[r2SCAN] O vacancy with added 2 H near the interface of SiO2 on the polar faces of 4H-SiC, d = 0.7 Å into a-SiO2 from interface 2, 4H-SiC(000-1) C face / a-SiO2 (remark: one site in one model; not checked against measurements): binding energy (positive if bound) relative to 2 separate atoms of interstitial H 7.0 Å into the 4H-SiC (Fermi level at the VBM of 4H-SiC) = 3.96 eV, binding energy (positive if bound) relative to 2 separate atoms of interstitial H 7.0 Å into the 4H-SiC (Fermi level at mid-gap of 4H-SiC) = 6.56 eV, binding energy (positive if bound) relative to 2 separate atoms of interstitial H 7.0 Å into the 4H-SiC (Fermi level at the CBM of 4H-SiC) = 4.33 eV